Simulation summary

We ran PBEsol on the band of the Ga-O stretch of OH bonded to Ga (the lower in wavenumber of 2 such; one mode per cell) at the reacting site before the step O-H* + O-AlCl2* → (O)2AlCl* + HCl (earlier: AlCl3 monomer binds at O-H and loses Cl as HCl) on OH-terminated amorphous InGaZnO4 (6.9 OH nm⁻²) (cell covering 1.2 square nanometres) (remark: not checked against measurements; one small patch, and a learned potential made the glass; other bonds also changed, which the equation doesn't show) and found that its infrared intensity (per cell, field normal to the surface) is 4.7 km/mol.
When the band of the scissor of AsH2 bonded to Si (one mode per cell) at the reacting site after the step AsH3(g) → AsH2* + H* (at the two atoms of one dimer (bare Si and bare Sn)) on silicon (001) (clean, 2x1 reconstruction) (cell covering 2.4 square nanometres) is calculated with PBEsol (remark: not checked against measurements; the product may have lower forms; rough, from few k-points), the infrared intensity (per cell, summed over both in-plane directions) is 48 km/mol.